DFT results

Q: What does SOGGA11 give for U2NiAgSn2 in P-6m2?
A: The net spin moment is 0.00 μB/atom.

Task: estimate the DFT (r2SCAN) result for intermetallic CoNi2Ga in P4/mmm (-3% biaxial strain in the (001) plane, other dimensions held).
Answer: net spin moment 0.54 μB/atom

Q: What does AM05 give for Pb2FeBiO6 (lead iron bismuth oxide) in Fm-3m?
A: The net spin moment is 0.29 μB/atom.

Q: What does hybrid DFT (HSE06) give for MnPtCoGe in F-43m?
A: The net spin moment is 1.50 μB/atom.